r2SCAN+rVV10 run on Sn4Bi2P (R-3m), (10-11) surface, 3.7 Å film (remark: doubtful: it includes the strain energy of another functional's geometry) finished: surface formation energy = 0.60 J/m^2
PBEsol run on tetragonal ScMo2Al4 intermetallic (No. 139), (101) face, 8.2 Å slab finished: surface formation energy = 1.94 J/m^2
vdW-DF2 run on tetragonal Ta3W2Ru intermetallic (No. 123), (110) face, 9.0 Å slab (remark: doubtful: it includes the strain energy of another functional's geometry) finished: surface formation energy = 2.32 J/m^2
HSE06 run on Zr2CoGa (P21/m), (100) surface, 10.2 Å film (remark: doubtful: it includes the strain energy of another functional's geometry) finished: surface formation energy = 1.46 J/m^2
PBEsol run on rhombohedral C1 N1 Ta1 Ti1 (No. 160), (11-20) face, 6.1 Å slab finished: surface formation energy = 3.28 J/m^2
r2SCAN+D3(BJ)-ATM run on RbMo3Se3 (P63/m), (0001) surface, 8.9 Å film finished: surface formation energy = 1.06 J/m^2
BLYP run on rhombohedral tantalum titanium silicide TaTiSi2 (No. 166), (11-20) face, 5.4 Å slab (remark: doubtful: it includes the strain energy of another functional's geometry) finished: surface formation energy = 1.44 J/m^2
r2SCAN run on trigonal Al2 As1 B2 P3 (No. 156), (11-20) face, 8.8 Å slab finished: surface formation energy = 0.34 J/m^2
PBEsol run on tetragonal TiTaMn intermetallic (No. 107), (110) face, 10.7 Å slab finished: surface formation energy = 2.53 J/m^2
PBEsol run on trigonal Fe1 I1 O6 Rb1 (No. 149), (11-20) face, 7.5 Å slab finished: surface formation energy = 0.74 J/m^2
PBEsol run on tetragonal Sc2ZrZn intermetallic (No. 123), (110) face, 6.8 Å slab finished: surface formation energy = 1.45 J/m^2
MEAM (force field) run on TiNi3Al4 (I4/mmm), (100) surface, 3.9 Å film finished: surface formation energy = 1.59 J/m^2
r2SCAN+SOC run on orthorhombic titanium monoselenide (No. 62), (110) face, 4.5 Å slab (remark: doubtful: it includes the strain energy of another functional's geometry) finished: surface formation energy = 1.07 J/m^2
PET-OMat-S (machine-learned potential) run on cubic Ta2MoFe intermetallic (No. 225), (110) face, 8.8 Å slab finished: surface formation energy = 2.60 J/m^2
PBEsol run on MoRu2Co (P-6m2), (11-20) surface, 4.0 Å film finished: surface formation energy = 2.96 J/m^2
r2SCAN run on cubic ReAl12 intermetallic (No. 204), (001) face, 3.7 Å slab finished: surface formation energy = 1.33 J/m^2
SG4 run on tetragonal IrCu3 intermetallic (No. 129), (100) face, 6.7 Å slab (remark: doubtful: it includes the strain energy of another functional's geometry) finished: surface formation energy = 2.40 J/m^2
PBEsol run on Cr2ZnC (R-3m), (11-20) surface, 8.4 Å film finished: surface formation energy = 2.74 J/m^2
r2SCAN+SOC run on tetragonal zirconium monosulfide (No. 129), (100) face, 8.9 Å slab finished: surface formation energy = 1.31 J/m^2
MS-B86bl run on trigonal ordered In0.75Al0.25Sb (No. 156), (11-20) face, 11.3 Å slab (remark: doubtful: it includes the strain energy of another functional's geometry) finished: surface formation energy = 0.31 J/m^2
r2SCAN+rVV10 run on tetragonal O1 S1 Zn2 (No. 122), (110) face, 5.2 Å slab finished: surface formation energy = 0.87 J/m^2
HSEsol run on SrBiO2Br (P21/m), (110) surface, 10.8 Å film (remark: doubtful: it includes the strain energy of another functional's geometry) finished: surface formation energy = 0.43 J/m^2
r2SCAN+SOC run on MgZn2-type CaCd2, (10-10) face, 15.4 Å slab finished: surface formation energy = 0.74 J/m^2
SCAN+rVV10 run on ScIn2N3 (Immm), (010) surface, 11.6 Å film (remark: doubtful: it includes the strain energy of another functional's geometry) finished: surface formation energy = 1.18 J/m^2
r2SCAN+SOC run on cubic AuZn intermetallic (No. 198), (001) face, 10.0 Å slab finished: surface formation energy = 0.91 J/m^2
HSE06 run on rhombohedral Cs1 H1 Se1 (No. 160), (11-20) face, 14.0 Å slab (remark: doubtful: it includes the strain energy of another functional's geometry) finished: surface formation energy = 0.16 J/m^2
r2SCAN run on hexagonal hafnium nickel germanide HfNiGe (No. 186), (10-10) face, 14.0 Å slab finished: surface formation energy = 2.38 J/m^2
PBEsol run on monoclinic Mn3Fe4 intermetallic (No. 12), (110) face, 7.6 Å slab finished: surface formation energy = 3.28 J/m^2
r2SCAN+D3(BJ)-ATM run on tetragonal Al1 As4 In4 P1 (No. 119), (100) face, 8.4 Å slab finished: surface formation energy = 0.74 J/m^2
PET-MAD-S 1.6 (machine-learned potential) run on monoclinic Sr2Pt2InSn3 intermetallic (No. 8), (010) face, 4.4 Å slab finished: surface formation energy = 0.92 J/m^2
PET-OMAD-S (machine-learned potential) run on tetragonal In8Sn intermetallic (No. 139), (110) face, 13.6 Å slab finished: surface formation energy = 0.42 J/m^2
PBEsol run on TaW2Mo (Fm-3m), (110) surface, 6.7 Å film finished: surface formation energy = 3.43 J/m^2